Q: What does r2SCAN meta-GGA give for La2Rh3Al9 (C2/c)?
A: The electrons per atom (filled shells, Al 3p) is 2.1 and the band centre from the Fermi level (filled shells, Al 3p) is -3.22 eV.

Q: What does r2SCAN meta-GGA give for Pd8SbTe2 (C2/m)?
A: The electrons per atom (filled shells, Pd 4d) is 9.4, the band centre from the Fermi level (filled shells, Pd 4d) is -2.94 eV, the electrons per atom (filled shells, Sb 5s) is 1.6, the band centre from the Fermi level (filled shells, Sb 5s) is -10.29 eV, the electrons per atom (filled shells, Sb 5p) is 3.1 and the band centre from the Fermi level (filled shells, Sb 5p) is -4.81 eV.

Q: What does r2SCAN meta-GGA give for In2Au4AgBa (R-3m)?
A: The electrons per atom (filled shells, Ba 5p) is 6.0, the band centre from the Fermi level (filled shells, Ba 5p) is -13.61 eV, the electrons per atom (filled shells, Ag 4d) is 9.9, the band centre from the Fermi level (filled shells, Ag 4d) is -4.74 eV, the electrons per atom (filled shells, Au 5d) is 9.7 and the band centre from the Fermi level (filled shells, Au 5d) is -4.49 eV.

Task: estimate the r2SCAN+rVV10 result for SnGe4Te5 (Immm).
Answer: electrons per atom (filled shells, Te 5s) 1.8, band centre from the Fermi level (filled shells, Te 5s) -11.77 eV, electrons per atom (filled shells, Te 5p) 4.2 and band centre from the Fermi level (filled shells, Te 5p) -3.40 eV

Task: estimate the r2SCAN meta-GGA result for CuPtRhMn (Pmmm).
Answer: electrons per atom (filled shells, Cu 3d) 9.7 and band centre from the Fermi level (filled shells, Cu 3d) -2.54 eV

Q: What does r2SCAN meta-GGA give for NpTlLiS3 (Cmcm)?
A: The electrons per atom (filled shells, S 3p) is 4.6 and the band centre from the valence band top (filled shells, S 3p) is -2.15 eV.

Task: estimate the r2SCAN+U result for WVAlO6 (P-31c).
Answer: electrons per atom (filled shells, Al 3p) 0.6, band centre from the valence band top (filled shells, Al 3p) -5.43 eV, electrons per atom (filled shells, V 3d) 3.0, band centre from the valence band top (filled shells, V 3d) -1.91 eV, electrons per atom (filled shells, W 5d) 2.9 and band centre from the valence band top (filled shells, W 5d) -5.72 eV

Q: What does r2SCAN meta-GGA give for SrAlSi2 (P-3m1)?
A: The electrons per atom (filled shells, Al 3p) is 2.0, the band centre from the Fermi level (filled shells, Al 3p) is -4.41 eV, the electrons per atom (filled shells, Si 3p) is 3.3 and the band centre from the Fermi level (filled shells, Si 3p) is -2.93 eV.